Simulation summary

| compound | symmetry | functional | color coordinate L* | CIELAB a* | CIELAB b* | C* |
|---|---|---|---|---|---|---|
| orthorhombic Ga5Ir2Sr | Immm, no. 71 | r²SCAN | 79 | -1 | -1 | 1 |
| tetragonal In3SbTe2 | I4/mmm, no. 139 | r²SCAN+rVV10 | 80 | -4 | -3 | 5 |
| monoclinic Ag4AuPd | C2/m, no. 12 | r²SCAN | 83 | 0.00 | 7 | 7 |
| monoclinic AlYZn11 | C2/m, no. 12 | r²SCAN | 87 | -1 | -2 | 2 |
| cubic MnPtRhTi | F-43m, no. 216 | r²SCAN | 77 | -6 | -1 | 6 |
| trigonal CaCu2LaPd2 | P-3m1, no. 164 | r²SCAN | 75 | -3 | -3 | 4 |
| orthorhombic Ga5Rh6Sc | Cmmm, no. 65 | r²SCAN | 73 | 0.00 | -2 | 2 |
| cubic ordered Ta0.5Nb0.5Mo | F-43m, no. 216 | r²SCAN | 82 | 0.00 | 1 | 1 |